{"formula": "tetragonal calcium dicarbide (CaC2)", "sg": "I4/mmm", "xc": "DFT (PBEsol)", "calculated smallest direct gap [eV]": 2.145}
{"formula": "trigonal GaAl2P2Sb", "sg": "P3m1", "case": "under uniaxial strain of +2% in the [0001] direction", "xc": "HSE06@PBE", "calculated smallest direct gap [eV]": 1.232}